First-principles data

[r²SCAN] Zn3GeSb4 (space group I-42m), neutral C in an interstitial position (C(i)), periodic cell with 32 atoms: DOS within ~0.4 eV of E_F = 0.322 states/eV per atom
[PET-MAD-S 1.6 (machine-learned potential)] Pd12AuIn3 (space group P4/mmm), Zn substituting for In (site 2 of 2), 1 in 6: energy of substitution = 0.69 eV